Computed values

r2SCAN+rVV10 gives the reaction O-H* + Ru(tmm)(CO)3 → O-Ru(CO)3(tmm·H)* (Ru(tmm)(CO)3 = tricarbonyl(trimethylenemethane)ruthenium) at a full inhibitor layer of butylphosphonic acid (bound by BuPO3H2 + OH* → PC4H10O3* + H2O; 3.8 per nm²), less one molecule per cell, on disordered RuO2/Ru(0001) with 3.8 OH nm⁻², a stand-in for ruthenium's native oxide (1.57 nm² of surface per supercell) (remark: not checked against measurements; a surface atom is drawn up, over an unknown barrier; from a constrained structure, not a true saddle; its electronic state is in doubt; one patch of a glass that a learned potential made; the reference layer relaxed to a lower form) a ΔETS (vs. separated reactants) of 3.07 eV and an increase in TS energy caused by the inhibitor, relative to the uninhibited surface, each at its best site of 3.15 eV. HSE06-D3(BJ)//r2SCAN+rVV10 predicts that the reaction O-[C3H9Si]* + MoCl5 → O-MoCl4* + [C3H9Si]Cl at a full inhibitor layer of (dimethylamino)trimethylsilane (bound by SiMe3(NMe2) + H* → SiC3H9* + C2H7N; 2.7 per nm²), less one molecule per cell, on amorphous MoO3 with 4.1 × 10¹⁴ OH/cm² (model of Mo native oxide) (1.46 nm² of surface per supercell) (remark: not checked against measurements; its electronic state is in doubt; may be too low, as electrons probably enter the slab's coarsely sampled conduction band; one patch of a glass that a learned potential made) has a ΔETS (vs. separated reactants) of 1.72 eV and an Ea from the adsorbed state of 2.98 eV.